Simulation summary

crystal  symmetry  theory  remark  E_form [eV atom⁻¹]  experiment
Ti2HfNbC4  P4mm  OFR2  -  -0.97  -
tetragonal CuPdNi₂Ge₂  P4mm, #99  r2SCAN  -  -0.22  -
tetragonal NaTiSe₂  I4̄m2, #119  r2SCAN  -  -1.17  -
cubic Be₅Co  F4̄3m, #216  r2SCAN  -  -0.15  -
tetragonal TiCu₃Ga₄  P4/mmm, #123  PBEsol  -  -0.18  -
tetragonal InGa₂AlP₄  I4̄2m, #121  PBEsol  -  -0.39  -
rhombohedral CoPtGe₂Si₂  R3̄m, #166  LDA  doubtful: it includes the strain energy of another functional's geometry  -0.37  -
Cu4InAu3Sn4  I-42m  r2SCAN  -  0.00  -
chalcopyrite CuInSe₂  -  optB88-vdW  doubtful: it includes the strain energy of another functional's geometry  -0.39  formation enthalpy = -200 kJ/mol
orthorhombic La₃P₂Te  Immm, #71  AM05  -  -1.58  -
rhombohedral Zn₃Hg₂Te₅  R3m, #160  N12  -  -0.28  -
In3As2N  Cmc21  MACE-MPA-0 (machine-learned potential)  -  -0.11  -
monoclinic CuAg₂Al₃S₆  C2, #5  r2SCAN  -  -0.91  -
tetragonal ZrCdAg₂  I4̄m2, #119  optB88-vdW  doubtful: it includes the strain energy of another functional's geometry  -0.05  -
tetragonal Cu₂MgSiTe₄  I4̄2m, #121  r2SCAN  -  -0.34  -
cubic KTl₃Br₄  Pm3̄m, #221  PBEsol  -  -1.13  -